Calculated properties

Calculations on P on Ge's site next to Y on Ge's site in α-quartz GeO2 (P3121) with HSE06 yield a net spin magnetic moment m_s at defect charge +1 of 1 μB and a net spin magnetic moment m_s at defect charge 0 of 0 μB. With r²SCAN+rVV10, we obtain for In2O3 (100)/trigonal GeO2 (10-11) a work of separation (WoS) of 1.42 J/m2 and an interface dipole Δ of 0.87 eV. With r2SCAN, we obtain for the 197Au Mössbauer spectrum of Sr8Ag2Au (C2/m) a ΔE_Q(Au) of 0.64 mm/s, an electric field gradient V_zz at Au of 5.71 ×10²¹ V/m² and an asymmetry parameter of the electric field gradient at Au of 0.61. Calculations on amorphous Sb0.16Te0.7Se0.14 with r2SCAN yield a static relative permittivity of 37.516. With r2SCAN, we obtain for Hf2TaIr (P4/mmm) an electric field gradient V_zz at Ir of -18.9 ×10²¹ V/m², an asymmetry parameter of the electric field gradient at Ir of 0.00, a modulus of the iridium nuclear quadrupole coupling e²Qq/h of 372 MHz and a max. NQR freq. (Ir) of 186 MHz. With r2SCAN, we obtain for the 197Au Mössbauer spectrum of ScMgAu2Si2 (P-6m2) a ΔE_Q(Au) of 0.72 mm/s, an electric field gradient V_zz at Au of 6.76 ×10²¹ V/m² and an asymmetry parameter of the electric field gradient at Au of 0.00. Calculations on Dy3Co11B4 (P6/mmm) with r2SCAN yield a Dy 5d contribution to N(E_F) in states per eV per Dy atom of 0.22, a Co 3d contribution to N(E_F) in states per eV per Co atom of 0.56 and a B 2p contribution to N(E_F) in states per eV per B atom of 0.18. Calculations on mobile holes (h⁺) in BaMg5Sb4 (P-3m1) with HSE06 + SOC yield a Seebeck coefficient S at T = 900 K and doping concentration 1e+18 cm⁻³ of 37 μV/K. With r2SCAN, we obtain for DyCr4Al8 (I4/mmm) a T_N (without 4f moments) of 1710 K and a maximum spin wave speed c_max of 130 km/s. With HSE06, we obtain for the Gd 3d5/2 core level of GdInO3 (P63cm) a core-electron binding energy (CEBE) measured from the VB top of 1179.47 eV. Calculations on Mn substituting for Mg in magnesium imide (P6/m) (crystallographic position 6j, x/a = 0.07, y/b = 0.43, z/c = 0) with r²SCAN with HSE06 band edges yield a classical energy barrier to non-radiative electron capture by the defect in charge state +1 of 0.18 eV. With r²SCAN+rVV10 and r²SCAN, we obtain for titanium trisulphide (P21/m) a h⁺ polaron eff. mass of 0.83 mₑ. With r²SCAN+rVV10, we obtain for Cs2LiNpCl6 (Fm-3m) a cell volume per atom of 29.3 Å3/atom. With r2SCAN, we obtain for Mg2RhPt (P4/mmm) an electric field gradient V_zz at Pt of 7.74 ×10²¹ V/m² and an asymmetry parameter of the electric field gradient at Pt of 0.00. With r²SCAN+rVV10, we obtain for the 197Au Mössbauer spectrum of Cs8Au3Br4Cl (R-3m) a ΔE_Q(Au) of -0.05 mm/s, an electric field gradient V_zz at Au of -0.42 ×10²¹ V/m² and an asymmetry parameter of the electric field gradient at Au of 0.84. With r²SCAN+U, we obtain for La2CuCoO6 (P21/c) a 3d orbital population per Co atom (occupied states) of 6.8, an occupied Co 3d band center relative to the valence band maximum of -4.96 eV, a 2p orbital population per O atom (occupied states) of 4.9 and an occupied O 2p band center relative to the valence band maximum of -2.66 eV. With r²SCAN+rVV10, we obtain for FePtSe4 (C2/m) a Fe 3d contribution to N(E_F) in states per eV per Fe atom of 0.97, a Pt 5d contribution to N(E_F) in states per eV per Pt atom of 0.069 and a Se 4p contribution to N(E_F) in states per eV per Se atom of 0.23. Calculations on a missing O atom in magnesium selenate (Pnma) (4c (0.12, 0.25, 0.79)) with r²SCAN with HSE06 band edges (remark: further charges may be stable) yield a ZPL of the conduction-band-to-defect transition (initial charge state +1) of 4.04 eV, a Franck–Condon shift for electron capture at charge +1 of 1.06 eV, a mean energy of the phonons coupled to electron capture by a center of charge +1 of 68 meV, a lower bound on the Huang–Rhys factor S for electron capture in charge state +1 of 15.6, a classical energy barrier to non-radiative electron capture by the defect in charge state +1 of 2.11 eV and an emission peak energy for radiative electron capture in charge state +1 of 2.99 eV. With r²SCAN+U, we obtain for a disordered solid solution of LaTi0.625Sc0.375O3 (Pnma) a net spin magnetic moment per atom of 0.00 μB/atom. With r²SCAN+rVV10, we obtain for the 197Au Mössbauer spectrum of RhAuBi6 (R-3) a ΔE_Q(Au) of 1.18 mm/s, an electric field gradient V_zz at Au of 11.1 ×10²¹ V/m² and an asymmetry parameter of the electric field gradient at Au of 0.00. Calculations on LuMn6Ge6 (P6/mmm) with r²SCAN + SOC yield a magneto-crystalline anisotropy energy density K_MCA of -0.33 MJ/m³ and a magnetocrystalline anisotropy energy of -0.063 meV per magnetic atom. With r2SCAN, we obtain for Y2PtGa (P4/mmm) an electric field gradient V_zz at Pt of -4.36 ×10²¹ V/m² and an asymmetry parameter of the electric field gradient at Pt of 0.00. With HSE06, we obtain for a Ga-on-N antisite in zincblende gallium mononitride (remark: further charges may be stable) a transition level (2+/4+) above E_v of 1.10 eV and a transition level (2+/4+) below E_c of 1.91 eV. Calculations on W substituting for Ta in holmium orthotantalate (C2/c) (growth conditions most conducive to defect formation) with r²SCAN with HSE06 band edges (remark: further charges may be stable) yield a defect formation energy E^f for a mid-gap Fermi level of -0.68 eV.